Calculated properties

Within GGA-PBEsol, the (110) surface of MnIr4 in I4/m (8.5 Å film) (remark: not the ground state) is found to have a specific surface energy of 3.56 J m-2.
Within r²SCAN, the In₂Ga₃As₃Sb₂ (010) surface in Cm (8.5 Å thin film) is found to have a specific surface energy of 0.52 J m-2.
the Ni3Ti-type TiPt₃ (0001) surface (6.7 Å thin film) was studied in PET-OMat-S (machine-learned potential), where its specific surface energy equals 1.72 J m-2.
the RbMgSb (100) surface in P4/nmm (17.0 Å thin film) was studied in GGA-PBEsol, where its specific surface energy equals 0.45 J m-2.